crystal & space group & system & functional & remark & log10 of the vacancy concentration per host atom required to trap 50% of the P at 100 °C & log10 of the vacancy concentration per host atom required to trap 50% of the P at 400 °C & log10 of the vacancy concentration per host atom required to trap 50% of the P at 800 °C \\
\hline
titanium disilicide & Fddd & phosphorus trapped by the silicon vacancy & RPBE on rescaled r²SCAN geometries & not checked against measurements; the lowest interstitial has a host atom off its site, which may take a high barrier to reach; in the undisturbed crystal it would dissolve less, bind to vacancies more strongly and perhaps move faster & -64.8 & -35.7 & -22.2 \\